Computed values

| compound | space group | method | calculated minimum direct energy gap [eV] | theoretical density [g/cm³] | energy above the lowest-energy combination of other phases [meV/atom] |
|---|---|---|---|---|---|
| Cl$_3$GeNa | No. 173 | HSEsol | 4.78 | 2.43 | 42 |